DFT-PBEsol predicts that the point defect V_Si (q = 0) (site 2 of 3) in Si₅C [I-4m2] (54 atoms per supercell) has a density of states within about 0.4 eV of the Fermi energy of 0.124 states/eV per atom.
DFT (LDA) predicts that the point defect Ge_Al (next to 6 Al and 6 Zn) in Zn₂Al₅ [C2/m] (10% Ge doping) has a density of states within about 0.4 eV of the Fermi energy of 0.373 states/eV per atom.
DFT (LDA) predicts that P substituting for Te in a sheet of CuTe (6.25% P) has a density of states within about 0.4 eV of the Fermi energy of 0.336 states/eV per atom.
DFT (LDA) gives TaSnS₂Se₂ [P3m1] a density of states within about 0.4 eV of the Fermi energy of 0.318 states/eV per atom.
DFT-PBE gives Co₂PtNi₃Si₆ [Pm] a density of states within about 0.4 eV of the Fermi energy of 0.283 states/eV per atom.
DFT-PBE predicts that a neutral Ti vacancy in TiWAl6 [P4/mmm] (32-atom cell) has a density of states within about 0.4 eV of the Fermi energy of 0.404 states/eV per atom.
DFT-PBE predicts that a neutral Ge vacancy (site 3 of 4) in Sn3SiGe4 [P3m1] (32-atom cell) has a density of states within about 0.4 eV of the Fermi energy of 0.216 states/eV per atom.
vdW-DF-cx gives the point defect Ga_Sn in ordered Sn₀.₁Ge₀.₉ [R3m] (1/4 substitution) a density of states within about 0.4 eV of the Fermi energy of 0.078 states/eV per atom.